DFT results

formula & space group & case & theory & remark & result \\
\hline
NaLaI4 & Pmc21 & - & DFT (LDA) & - & calculated smallest direct gap 2.274 eV \\
intermetallic CaMn2Pb2 & I4/mmm & FM & DFT (LDA) & doubtful: it includes the strain energy of another functional's geometry & energy of formation 0.37 eV per atom \\
Cd3ZnSe3Te & P3m1 & - & Stillinger-Weber (force field) & without LO-TO splitting & top optical phonon 298 cm⁻¹ \\
α-Si3N4 & P31c & +2.4% biaxial strain in the (10-10) plane, other dimensions held & DFT-PBE & - & energy relative to the unstrained cell 19.44 meV/atom; mean in-plane stress, positive in tension 11.83 GPa \\
YAlGa2N4 & I-4 & +0.8% uniaxial strain along [001] & optB88-vdW & - & hole mass (harmonic mean over directions) 1.790 m_e \\
YSeH & P-6m2 & - & DFT-PBE & - & static permittivity 14.6 \\
CuAu-ordered Ga0.5Al0.5As & - & (001) plane strained biaxially by -0.5% & DFT-PBE & - & strain normal to the (001) plane 0.451 % \\
Li6PBi & P-6m2 & biaxially strained by +1.5% in the (0001) plane, cell otherwise fixed & DFT-PBEsol & - & lowest optical phonon at the zone centre (negative if imaginary) 77.26 cm⁻¹ \\